Compound	Space group	Case	Method	Result
Al4P3As	#121	under uniaxial strain of -1.2% in the [001] direction	GFN1-xTB (tight binding)	energy relative to the unstrained structure 0.605 meV per atom; tension-positive uniaxial stress -0.734 GPa
ZnGeP2	#115	+3% equibiaxial strain in (001), other strain components zero	LDA	energy relative to the unstrained structure 20.05 meV per atom; average in-plane stress (tensile positive) 5.210 GPa
Mg3Cd3Se5Te	#156	under uniaxial strain of -2.4% in the [0001] direction	vdW-DF2	energy relative to the unstrained structure 3.051 meV per atom; tension-positive uniaxial stress -1.266 GPa
HgZn3Se2Te2	R3m	-1% uniaxial strain along [1-100]	PBEsol+D3	energy relative to the unstrained structure 0.323 meV per atom; tension-positive uniaxial stress -0.406 GPa
MgCN2	#166	+1.5% (0001) biaxial strain	LDA	energy relative to the unstrained structure 2.135 meV per atom; average in-plane stress (tensile positive) 2.693 GPa
HfSnS4	P3m1	+0.75% biaxial strain in the (0001) plane	MACE-MPA-0+D3(BJ) (machine-learned potential)	energy relative to the unstrained structure 1.382 meV per atom; average in-plane stress (tensile positive) 1.326 GPa
Sc2PbTiO6	R3	+1.2% biaxial strain in the (0001) plane	r2SCAN	energy relative to the unstrained structure 3.614 meV per atom; average in-plane stress (tensile positive) 3.844 GPa
bixbyite In2O3	Ia-3	-1.5% biaxial strain in the (111) plane	PET-MAD-S 1.6+D3(BJ) (machine-learned potential)	energy relative to the unstrained structure 4.790 meV per atom; average in-plane stress (tensile positive) -4.012 GPa